At the r²SCAN on r²SCAN+rVV10 geometries level, an Ir atom (bonded to 5 C, and to 3 Ir of the surface) of intact adsorbed (1,3-cyclohexadiene)(methylcyclopentadienyl)iridium on uncovered (111) face of iridium (surface coverage 0.98 nm⁻²) (remark: partly dissociated, with a bond stretched by over 18%) shows a Bader effective charge of iridium in the ground state of 0.37 e, a Bader atomic charge q(Ir) in the core-hole final state, hole charge counted of 0.17 e and a Bader electrons gained by the adsorbate upon core-hole creation (overestimates the charge transfer) of 1.04.